First-principles data

Si2CGe(11-20) surface [R3m, #160], 3.5 Å thick film
functional: PET-OMat-S (machine-learned potential)
surface energy: 0.50 J/m2

Zn2STe(11-20) surface [R3m, #160], 6.1 Å thick film
functional: HSE06@PBE
calculated band gap: 2.58 eV
measured: bulk ZnS0.5Te0.5 (alloy): band gap 2.36 eV

Hf2Si3C5 [P3m1, #156], yttrium substitutional on hafnium (YHf) (site 1 of 2), 1 out of 8
functional: MACE-MPA-0 (machine-learned potential)
substitution energy: 1.23 eV

B3 BeTe(110) surface, 5.9 Å thick film
functional: GGA-PBE
electron affinity: 4.29 eV

TiO2(010) surface [Pnma, #62], 5.7 Å thick film
functional: GGA-PBE
ionization potential: 7.80 eV
measured: TiO2 (phase not stated): ionisation energy 7.3 eV

In3Sn(010) surface [Cm, #8], 5.5 Å thick film
functional: GGA-PBE
remark: doubtful: it includes the strain energy of another functional's geometry
surface energy: 0.30 J/m2

Ga8P5N3 [I4/mmm, #139]
functional: GGA-PBE
formation energy: 0.27 eV/atom

La2FeAlO6 [R-3], (11-20) surface, 5.5 Å film
functional: GGA-PBE
remark: not the ground state
ionization potential: 4.39 eV